SrAl2S4 (space group Fddd) | HSE06 hybrid DFT | calculated minimum direct band gap: 4.85 eV | calculated Eg^SOC: 4.82 eV | mass density: 2.72 g/cc | E_compound − E_competing phases: -90 meV atom⁻¹